Simulation summary

Within r2SCAN, Al2Ni4LaCa2 [C2/m, no. 12] is found to have a resistivity times mean free path along worst axis of 25.6 ×10⁻¹⁶ Ω m².
ScFeAl4 [Pmma] was studied in r2SCAN, where its resistivity times mean free path along worst axis equals 35.8 ×10⁻¹⁶ Ω m².
Within r2SCAN, HfPd5Ge [P4/mmm] is found to have a resistivity times mean free path along worst axis of 41.9 ×10⁻¹⁶ Ω m².
Mg4YLa5 [P4/mmm, no. 123] was studied in r2SCAN, where its resistivity times mean free path along worst axis equals 85.2 ×10⁻¹⁶ Ω m² and its spin polarisation of current equals 11 %.
Rh2PdTe4 [C2/m, no. 12] was studied in r2SCAN, where its resistivity times mean free path along worst axis equals 32.2 ×10⁻¹⁶ Ω m².
Within r2SCAN, PtYLiGe2 [I-4m2, no. 119] is found to have a resistivity times mean free path along worst axis of 19.1 ×10⁻¹⁶ Ω m².
Ni5Mg2B2As [P4/mbm, no. 127] was studied in r2SCAN, where its resistivity times mean free path along worst axis equals 17.6 ×10⁻¹⁶ Ω m².
Within r2SCAN, Ru6TiSc5 [Cmmm, no. 65] is found to have a resistivity times mean free path along worst axis of 8.36 ×10⁻¹⁶ Ω m².
HfPdIn5 [P4/mmm] was studied in r2SCAN, where its resistivity times mean free path along worst axis equals 25.6 ×10⁻¹⁶ Ω m².
CuAgSb [I4/mmm] was studied in r2SCAN, where its resistivity times mean free path along worst axis equals 15.0 ×10⁻¹⁶ Ω m².
PdNbZrHf [P4mm, no. 99] was studied in r2SCAN, where its resistivity times mean free path along worst axis equals 15.9 ×10⁻¹⁶ Ω m².
Within r2SCAN, Al5HfSc4 [P4/mmm, no. 123] is found to have a resistivity times mean free path along worst axis of 26.0 ×10⁻¹⁶ Ω m².
Zr2PTe [R3m, no. 160] was studied in r2SCAN, where its resistivity times mean free path along worst axis equals 14.6 ×10⁻¹⁶ Ω m².
Within r2SCAN, Au2V5Ti [P-4m2, no. 115] is found to have a resistivity times mean free path along worst axis of 19.8 ×10⁻¹⁶ Ω m².
Within r2SCAN, AgCu3Hf2 [P4mm, no. 99] is found to have a resistivity times mean free path along worst axis of 39.6 ×10⁻¹⁶ Ω m² and a spin polarisation of current of -6 %.
FeTaSe3 [Cmc21] was studied in r2SCAN+rVV10, where its resistivity times mean free path along worst axis equals 590 ×10⁻¹⁶ Ω m².
Zn2Pt5Hf [I4/mmm, no. 139] was studied in r2SCAN, where its resistivity times mean free path along worst axis equals 16.7 ×10⁻¹⁶ Ω m².
In4CuMg [I4/mcm, no. 140] was studied in r2SCAN, where its resistivity times mean free path along worst axis equals 16.4 ×10⁻¹⁶ Ω m².
Within r2SCAN, InAuEu [Pnma, no. 62] is found to have a resistivity times mean free path along worst axis of 34.3 ×10⁻¹⁶ Ω m².
Within r2SCAN, In8CoLi2 [P4/mmm, no. 123] is found to have a resistivity times mean free path along worst axis of 26.3 ×10⁻¹⁶ Ω m².
Within r2SCAN, AlPtPdY [P-3m1, no. 164] is found to have a resistivity times mean free path along worst axis of 20.1 ×10⁻¹⁶ Ω m².
Within r2SCAN, TiNb2S4 [C2/m] is found to have a resistivity times mean free path along worst axis of 107 ×10⁻¹⁶ Ω m² and a spin polarisation of current of 6 %.
Hf5TiIn4 [P4/mmm] was studied in r2SCAN, where its resistivity times mean free path along worst axis equals 62.4 ×10⁻¹⁶ Ω m².
Pd5Ti6Sb [Cmmm, no. 65] was studied in r2SCAN, where its resistivity times mean free path along worst axis equals 17.9 ×10⁻¹⁶ Ω m².
Within r2SCAN, Zn5Hf [P-62m, no. 189] is found to have a resistivity times mean free path along worst axis of 25.6 ×10⁻¹⁶ Ω m².
ZnCu4Ti2 [Immm, no. 71] was studied in r2SCAN, where its resistivity times mean free path along worst axis equals 29.5 ×10⁻¹⁶ Ω m².
TaNiPd [Cmcm] was studied in r2SCAN, where its resistivity times mean free path along worst axis equals 23.9 ×10⁻¹⁶ Ω m².
Within r2SCAN, La3RuPt [P21/c] is found to have a resistivity times mean free path along worst axis of 33.9 ×10⁻¹⁶ Ω m².
Ga2Ni9As [P4/mmm, no. 123] was studied in r2SCAN, where its resistivity times mean free path along worst axis equals 153 ×10⁻¹⁶ Ω m².
Zn6RhBa2 [P-3m1, no. 164] was studied in r2SCAN, where its resistivity times mean free path along worst axis equals 19.5 ×10⁻¹⁶ Ω m².
Within r2SCAN, Pd9TiSb2 [P4/mmm, no. 123] is found to have a resistivity times mean free path along worst axis of 28.2 ×10⁻¹⁶ Ω m².
La2Pd4Ge3Bi [P-4m2, no. 115] was studied in r2SCAN, where its resistivity times mean free path along worst axis equals 26.1 ×10⁻¹⁶ Ω m².